DFT results

Ba2ZnMoO6 (Fm-3m), neutral Zn vacancy, 40-atom cell
functional: GGA-PBEsol
remark: doubtful: the moment doesn't fit the electron count, so bands are partly filled on this k-mesh
calculated maximum bandgap in the neighbourhood of the Fermi energy: 2.226 eV
calculated energy gap between occupied and unoccupied states: 0.000 eV

Ni₂Pt (Immm, orthorhombic), (100)-oriented surface, t_film = 5.3 Å
functional: GGA-PBE
electronic DOS in a window of about ±0.2 eV centered on the Fermi energy: 1.925 states/eV per atom
DOS spin polarization near EF: -77.19 %
largest on-site spin moment: 0.853 Bohr magnetons

GeSi3O8 (Cmmm)
functional: revPBE
calculated maximum bandgap in the neighbourhood of the Fermi energy: 3.507 eV
calculated energy gap between occupied and unoccupied states: 3.507 eV

CdCs₂Cl₂F₂ (I4/mmm, tetragonal)
functional: LDA
remark: doubtful: it includes the strain energy of another functional's geometry
formation energy referenced to the I4/mmm phases of Cs₂CdCl₄ and Cs₂CdF₄: 85.58 meV atom⁻¹

PtPd₃Ge₂Si₂ (Pm, monoclinic)
functional: GGA-PBEsol
electronic DOS in a window of about ±0.4 eV centered on the Fermi energy: 0.260 states/eV per atom
formation energy referenced to the Pmn21 phases of Pt₂GeSi and Pd₂GeSi: -4.073 meV atom⁻¹

MoTaC₂ (P-6m2, hexagonal), (11-20)-oriented surface, t_film = 4.4 Å
functional: LDA
average nearest-neighbor distance: 2.070 Å
slab thickness d between the centres of the outermost atoms: 2.775 Å
shortest interatomic contact: 2.019 Å

α-Sn
functional: LDA
Poisson's ratio νH in the Hill approximation: 0.275
polycrystalline P-wave velocity: 3.685 km s⁻¹
polycrystalline shear wave velocity: 2.051 km s⁻¹
Debye characteristic temperature from elastic data: 209.3 K
expt.: Debye temperature = 210 K (gray); Sn (I41/amd): longitudinal speed of sound = 3.32 km/s (293 K, isotropic solid), transverse speed of sound = 1.67 km/s (293 K, isotropic solid); Sn (beta (white tin), I41/amd): Poisson's ratio = 0.33

NaGe₅ (P-42₁m, tetragonal), In-for-Ge substitution (InGe) (7-fold site), with 10% indium
functional: r²SCAN
unit cell dimension a: 5.652 Å
c-axis lattice parameter: 8.124 Å
mean dopant-site bond length (CN = 7): 2.935 Å
ΔV_atom/V_atom: 4.742 %

CuAu₃ (Pm-3m, cubic), (111)-oriented surface, t_film = 6.9 Å
functional: r²SCAN
average nearest-neighbor distance: 2.771 Å
slab thickness d between the centres of the outermost atoms: 4.710 Å
shortest interatomic contact: 2.726 Å

YLaO₃ (R32, rhombohedral), neutral antisite La on the Y sublattice (LaY), 40-atom simulation cell, with respect to the elemental phases
functional: SevenNet-l3i5 (machine-learned potential)
formation energy E_f: 0.2 eV

PdLi₂O₂ (Immm, orthorhombic), N-for-O substitution (NO), sublattice concentration 1/18
functional: GGA-PBE
unit cell dimension a: 3.023 Å
unit-cell parameter b: 3.801 Å
c-axis lattice parameter: 9.295 Å
mean dopant-site bond length (CN = 6): 2.057 Å
ΔV_atom/V_atom: 0.480 %

cubic AlP, (110)-oriented surface, t_film = 7.7 Å
functional: LDA
VBM depth below vacuum: 5.9 eV

V₃NbO₈ (C222, orthorhombic)
functional: GGA-PBEsol
calculated band gap: 0.0 eV

RuOsAs₄ (P2/m, monoclinic), (110)-oriented surface, t_film = 10.6 Å
functional: r²SCAN
remark: doubtful: it includes the strain energy of another functional's geometry
γ_surf: 1.4 J/m²

W₃Ta (Cmmm, orthorhombic), (010)-oriented surface, t_film = 9.0 Å
functional: PET-OMat-S (machine-learned potential)
γ_surf: 3.0 J/m²

ZrHfO₄ (Pmmn, orthorhombic), (010)-oriented surface, t_film = 5.4 Å
functional: GGA-PBE
remark: doubtful: it includes the strain energy of another functional's geometry
γ_surf: 1.6 J/m²

SbOBr, sheet
functional: GGA-PBEsol
maximum phonon frequency at Γ (simulation cell): 526.0 cm⁻¹

BiSbTe3 (R3m)
functional: PBE+D3(BJ)
unit cell dimension a: 4.329 Å
c-axis lattice parameter: 30.01 Å

InN (F-43m, cubic)
functional: PET-OMat-S (machine-learned potential)
bulk modulus B: 120 GPa
expt.: InN (wurtzite, P63mc): bulk modulus = 144 GPa (X-ray diffraction)

Al₄ZnMgO₈ (F-43m, cubic)
functional: GGA-PBE
electron band mass: 0.37 m₀

HfZr2Ti2N5 (Cm), B substituting for N (next to 1 Hf, 1 Ti and 4 Zr), 1 in 15
functional: r2SCAN+D3(BJ)-ATM
remark: doubtful: it includes the strain energy of another functional's geometry
substitutional energy: 2.7 eV

ZrSrO₃ (Imma, orthorhombic)
functional: GGA-PBE
remark: doubtful: it includes the strain energy of another functional's geometry
E_form: -3.3 eV per atom
expt.: ZrSrO3 (Pnma): formation enthalpy = -1767.3 kJ/mol (298 K)

BNbO₄ (I4₁/amd, tetragonal), (110)-oriented surface, t_film = 4.4 Å
functional: GGA-PBEsol
γ_surf: 1.5 J/m²

TaTiC₂ (R-3m, rhombohedral), (11-20)-oriented surface, t_film = 4.6 Å
functional: r²SCAN
remark: doubtful: it includes the strain energy of another functional's geometry
γ_surf: 3.9 J/m²